crystal; space group; method; energy of formation [eV/atom]
CTAS (Ca3Al3Si2TaO14); -; BEEF-vdW; -3.12
Hf3Ti2SSe9; P3m1; rVV10; -1.23